{"formula": "MgCd2Hg2Se5", "sg": "C2/m", "xc": "PET-OMAD-S (machine-learned potential)", "modulus of rigidity (Hill average) [GPa]": 26.32, "VRH Young's modulus [GPa]": 69.44, "ν_VRH": 0.319, "polycrystalline longitudinal sound velocity [km/s]": 3.563, "polycrystalline transverse sound velocity [km/s]": 1.835, "ΘD (elastic) [K]": 217.7}
{"formula": "tetragonal TiCo4Ge3", "sg": "I4/mmm, tetragonal", "case": "under 9 GPa", "xc": "PBEsol+DMFT", "largest lasting magnetic moment of any d shell in the paramagnetic regime [μ_B]": 0.322, "largest instantaneous d-shell magnetic moment [μ_B]": 1.577, "quasiparticle mass renormalisation": 1.554}
{"formula": "tetragonal VAu6Cu", "sg": "P4/mmm, tetragonal", "xc": "MACE-MPA-0 (machine-learned potential)", "modulus of rigidity (Hill average) [GPa]": 28.13, "VRH Young's modulus [GPa]": 78.66, "ν_VRH": 0.398, "polycrystalline longitudinal sound velocity [km/s]": 3.245, "polycrystalline transverse sound velocity [km/s]": 1.337, "ΘD (elastic) [K]": 174.8}
{"formula": "monoclinic Hg4Mg2SeTe5", "sg": "Cm, monoclinic", "xc": "HSE06 hybrid DFT", "calculated Eg^dir [eV]": 0.733}